Simulation summary

* tetragonal Fe<sub>5</sub>Co<sub>3</sub>PdNi(110) surface (P4mm), 7.6 Å thick: PBEsol average nearest-neighbor distance 2.385 angstrom, height difference between the highest and lowest nuclei in the film 5.940 angstrom, minimum distance between any two atoms 2.301 angstrom
* tetragonal La<sub>2</sub>ScPt<sub>4</sub>Ga<sub>3</sub> (P-4m2), neutral Ga-on-Pt antisite (Ga<sub>Pt</sub>) (site 2 of 3), supercell size: 30 atoms, reference: pure elements: HSE06 (remark: doubtful: it includes the strain energy of another functional's geometry) formation enthalpy 1.11 eV
* rhombohedral AgNi<sub>2</sub>AsO<sub>6</sub> (R3), neutral native As interstitial (As<sub>i</sub>), 40-atom host supercell: HSE06 largest single-site spin moment (m<sub>max</sub>) 1.736 Bohr magnetons
* trigonal ordered Sr<sub>0.5</sub>Ca<sub>0.5</sub>ZnSi(11-20) surface (P-3m1), 10.5 Å thick: HSE06 (remark: doubtful: it includes the strain energy of another functional's geometry) surface energy per unit area 1.08 J/m^2
* tetragonal CrBO<sub>4</sub>(100) surface (I-4), 4.6 Å thick: WC E<sub>vac</sub> − E<sub>VBM</sub> 6.48 eV
* triclinic Sc<sub>3</sub>Se (P1), neutral vacant Sc site (Va<sub>Sc</sub>) (13-fold site), 32-atom host supercell: HSE12 average DOS within approximately ±0.4 eV of the Fermi level 0.663 states/eV per atom
* SrSn<sub>2</sub>Se<sub>3</sub>, (010) surface slab, ≈11-Å-thick layer with the outermost Se substituted by S, indices in the ordered crystal's lattice basis: mTASK calculated minimum direct band gap 1.879 eV
* B20 RuSi, Rh incorporated on the Ru sublattice (Rh<sub>Ru</sub>), 1 out of 16: HSE06 calculated energy gap between occupied and unoccupied states 0.000 eV, largest single-site spin moment (m<sub>max</sub>) 0.291 Bohr magnetons
* Ga4AlAs2Sb3 (Cm), neutral Al-on-Ga antisite (next to 4 Sb), 30-atom cell: HSE06 calculated widest band gap in the vicinity of the Fermi level 1.143 eV, calculated energy gap between occupied and unoccupied states 1.143 eV
* Mn5Si3-type Y<sub>5</sub>Si<sub>3</sub>, Zr incorporated on the Y sublattice (Zr<sub>Y</sub>) (8-fold site), 1 out of 20: r2SCAN-L average DOS within approximately ±0.4 eV of the Fermi level 0.646 states/eV per atom
* monoclinic ordered In<sub>0.2</sub>Al<sub>0.8</sub>P<sub>0.4</sub>As<sub>0.6</sub> (Cm), neutral vacant P site (Va<sub>P</sub>) (next to 2 Al and 2 In), supercell size: 30 atoms, reference: pure elements: PET-OMat-S+D3(BJ) (machine-learned potential) formation enthalpy 2.81 eV
* rhombohedral Ti<sub>3</sub>W<sub>4</sub> (R-3m): PBEsol bulk modulus K 221 GPa
* cubic IrCoCuAl(110) surface (F-43m), 4.1 Å thick: r²SCAN net magnetization 0.53 Bohr magnetons per atom
* tetragonal MgIn<sub>5</sub>Se<sub>8</sub> (I-4m2), neutral interstitial C atom (C<sub>i</sub>), 28-atom host supercell: r²SCAN displacement d<sub>max</sub> of the most displaced host atom 1.743 angstrom
* monoclinic ordered In<sub>0.2</sub>Ga<sub>0.6</sub>Al<sub>0.2</sub>P (Cm): HSE06 lattice parameter a 20.40 angstrom, cell length b 3.923 angstrom, lattice parameter c 5.557 angstrom, calculated density 3.925 g/cm³, average nearest-neighbor distance 2.381 angstrom, β (conventional cell) 105.8 degrees
* tetragonal CrFe<sub>2</sub>GaC (P4/mmm): r²SCAN lattice parameter a 3.795 angstrom, lattice parameter c 3.977 angstrom